We ran HSE06+D3(BJ) on C4H16Cl6N2Pt (No. 71) (-1.6% uniaxial strain along [100]) and found that its calculated smallest direct gap is 3.547 eV.
When ZrNb2SeTe5 (No. 156) is calculated with rev-vdW-DF2, the V/N is 26.4 Å^3/atom.